* TbHSe (space group P-6m2, #187): DFT (r2SCAN) shear modulus 68 GPa, Young's modulus (Y) 163 GPa
* Al3CuLa (space group I4mm, #107), (103)-oriented surface: DFT (r2SCAN) γ_surf 1.42 J m⁻²